Calculated properties

DFT-PBE run on TlTaCl6 (thallium tantalum chloride) [P312] finished: volume = 42.1 A^3/atom
DFT (r2SCAN) run on CuBeAs (copper beryllium arsenide) [F-43m] finished: formation energy from the elements = 0.03 eV atom⁻¹
DFT (r2SCAN) run on KMnFeSe2 [Pmn21] finished: volume = 22.7 A^3/atom
r2SCAN+U run on Ni5W2O12 (nickel tungsten oxide) [P-31m] finished: formation energy from the elements = -1.56 eV atom⁻¹
DFT (r2SCAN) run on LiNd2OsO6 [P21/c] finished: volume = 12.2 A^3/atom
r2SCAN+U run on Sr2MnTiO6 (strontium manganese titanium oxide) [P4/mmm] finished: formation energy from the elements = -3.00 eV atom⁻¹
DFT (r2SCAN) run on Ni2SbTe [P-6m2] finished: formation energy from the elements = -0.20 eV atom⁻¹
DFT (r2SCAN) run on LuMnPO [P4/nmm] finished: volumetric mass density = 7.44 g/cm3, decomposition energy ΔE_d (compound minus competing phases) = -4 meV per atom, cohesive energy = 5.59 eV atom⁻¹
DFT (r2SCAN) run on Zr5Cr5P5H3 [Pmmn] finished: net magnetic moment μ = 0.00 Bohr magnetons per atom
DFT-PBE run on Ti-Pt-Cd compound Ti4PtCd [P4/mmm] finished: formation energy from the elements = -0.36 eV atom⁻¹
r2SCAN+U run on NaNiO2 [P21/c] finished: formation energy from the elements = -1.35 eV atom⁻¹
DFT (r2SCAN) run on CuRhF6 (copper rhodium fluoride) [P312] finished: volume = 11.0 A^3/atom
DFT (r2SCAN) run on KLuMo2O8 (potassium lutetium molybdenum oxide) [P-3m1] finished: net magnetic moment μ = 0.00 Bohr magnetons per atom
r2SCAN+rVV10 run on YCCl [C2/m] finished: volumetric mass density = 3.82 g/cm3, cohesive energy = 6.00 eV atom⁻¹, Fermi-level density of states = 0.238 per eV per atom
r2SCAN+rVV10 run on LuOCl [Pmmn] finished: net magnetic moment μ = 0.00 Bohr magnetons per atom
DFT-PBE run on Dion–Jacobson RbCa2Ta3O10 finished: formation energy from the elements = -2.88 eV atom⁻¹
hybrid DFT (HSE06) run on PtGeBr6 [R-3] finished: calculated band-gap energy = 1.64 eV
DFT-PBE run on MnF3 (manganese fluoride) [Fd-3m] finished: formation energy from the elements = -2.42 eV atom⁻¹ [experiment: MnF3 (C2/c): formation enthalpy -1071.1 kJ/mol (298 K)]
r2SCAN+rVV10 run on PtI3Cl [Cc] finished: formation energy from the elements = -0.27 eV atom⁻¹
DFT (r2SCAN) run on GdMg4Pd4Ag [P4/m] finished: calculated band-gap energy = 0.00 eV
r2SCAN+U run on KFe3OF8 [P4/mmm] finished: volumetric mass density = 3.48 g/cm3
DFT (r2SCAN) run on Ag2FeO2 (silver iron oxide) [P-3m1] finished: maximum magnetic moment on an individual atom = 3.75 Bohr magnetons, μ_0M_s = 0.00 T, magnitude of the spin polarization at the Fermi level = 0.0 %, FM stabilisation energy against the most favourable competing order = -47 meV per magnetic atom
r2SCAN+rVV10 run on RbRuO2F2 [P4/mmm] finished: formation energy from the elements = -1.95 eV atom⁻¹
hybrid DFT (HSE06) run on LiTaOF4 [P4/n] finished: calculated smallest direct gap = 6.54 eV